Simulation summary

When Ba2ZrSeS3 (space group Immm, #71) is calculated with r²SCAN+rVV10, the slope of Eg versus pressure is -19.0 meV/GPa, the calculated V(dE_g/dV) is 1.12 eV, the calculated hydrostatic deformation potential of the lowest direct gap (dE/d ln V) is 2.14 eV and the inverse volume compressibility is 59.1 GPa.
We ran r2SCAN on Y3BiRu4O14 (space group R-3m, #166) and found that its slope of Eg versus pressure is -1.7 meV/GPa, its calculated V(dE_g/dV) is 0.34 eV, its calculated hydrostatic deformation potential of the lowest direct gap (dE/d ln V) is -0.10 eV, its volume dependence of the magnetic moment, ∂ln m/∂ln V is 0.53 and its inverse volume compressibility is 201 GPa.
We ran r2SCAN on LaCu2ScO2Se2 (space group P4mm, #99) and found that its slope of Eg versus pressure is 42.7 meV/GPa, its calculated V(dE_g/dV) is -3.62 eV, its calculated hydrostatic deformation potential of the lowest direct gap (dE/d ln V) is -3.97 eV and its inverse volume compressibility is 84.9 GPa.
We ran r²SCAN+rVV10 on AsP5 (space group Cm, #8) and found that its slope of Eg versus pressure is -121 meV/GPa, its calculated V(dE_g/dV) is 2.84 eV, its calculated hydrostatic deformation potential of the lowest direct gap (dE/d ln V) is 2.63 eV and its inverse volume compressibility is 23.5 GPa.